First-principles data

Sc2H2FBr3 (space group P3m1) (+4.5% shear strain between [11-20] and [0001]) was studied in HSE06+D3, where its ⟨d_NN⟩ equals 2.322 Å, its shortest center-to-vertex distance in the Br coordination polyhedron equals 2.735 Å and its longest Br bond length in the first coordination shell equals 2.993 Å.

Within r²SCAN, TiNb2Si2 (space group P4/mbm) (-2.25% biaxial strain in the (001) plane, other dimensions held) is found to have a ⟨d_NN⟩ of 2.467 Å, a shortest center-to-vertex distance in the Nb coordination polyhedron of 2.538 Å and a longest Nb bond length in the first coordination shell of 2.638 Å.

Within HSE06+D3, monoclinic C3Br5AuClN (space group P21/m) is found to have a ⟨d_NN⟩ of 1.738 Å and an average distance from the Br site to its first coordination shell of 1.937 Å.

tetragonal MgMnCu4Zn2 (space group P4/mmm) ((100) plane strained biaxially by +3%, remaining dimensions unchanged) was studied in r²SCAN, where its ⟨d_NN⟩ equals 2.589 Å, its shortest center-to-vertex distance in the Mn coordination polyhedron equals 2.579 Å and its longest Mn bond length in the first coordination shell equals 2.614 Å.

scheelite-type YVO4 (under uniaxial strain of -4.5% in the [001] direction, other dimensions fixed) was studied in HSE06, where its ⟨d_NN⟩ equals 1.806 Å, its shortest center-to-vertex distance in the Y coordination polyhedron equals 2.305 Å and its longest Y bond length in the first coordination shell equals 2.341 Å.

Within PBEsol, ZnGa2GeO6 (space group R3) (on the lattice of ZnIn2GeO6) is found to have a ⟨d_NN⟩ of 1.981 Å and a mean distance between the gallium site and the 6 closest atoms of 2.094 Å.

Within PBEsol, L12 CoPt3 ((110) plane strained biaxially by +2%, remaining dimensions unchanged) is found to have a ⟨d_NN⟩ of 2.706 Å, a shortest center-to-vertex distance in the Co coordination polyhedron of 2.706 Å and a longest Co bond length in the first coordination shell of 2.760 Å.

BaHg2P2 (space group P-3m1) (on the lattice of RaHg2P2) was studied in r²SCAN, where its ⟨d_NN⟩ equals 2.785 Å and its mean distance between the barium site and the 12 closest atoms equals 3.531 Å.